Computed values

- FeTiO(PO4) (space group C2/m): r2SCAN+U volume 11.7 Å³ per atom